crystal; system; functional; electron affinity [eV]
(001)-oriented beta-Na2CuP2O7 surface; outermost layer half a layer of CuO2, subsurface O, from the bulk band edges; DFT-HSE06; 3.39